We ran GGA-PBEsol on beta-Na₂S₂ and found that its theoretical minimum vertical gap between the valence and conduction bands is 1.20 eV.